According to PBEsol on HSE06 geometries, a Si self-interstitial ($\mathrm{Si_{i}}$) in 4H-SiC (4H polytype, charge +1, spin 1/2, about C1 symmetry, nucleus: Si with 3 C at 1.84 to 1.86 Å and 6 Si at 2.31 to 2.36 Å, part of the defect, 2.36 Å from the atom with the most spin) (remark: this charge is never the stable one; probably depends on the cell's size; sensitive to the k-mesh) has a N↑ − N↓ in the atom's Voronoi cell of 0.035 electrons.

According to r2SCAN on HSE06 geometries, the Sc-Sn pair ($\mathrm{Sc_{Hf}}$–$\mathrm{Sn_{Hf}}$) in m-HfO$_{2}$ (charge 0, spin 1/2, about C1 symmetry, nucleus: Sc with 7 O at 2.05 to 2.34 Å, part of the defect, 2.19 Å from the atom with the most spin) has a N↑ − N↓ in the atom's Voronoi cell of -0.012 electrons.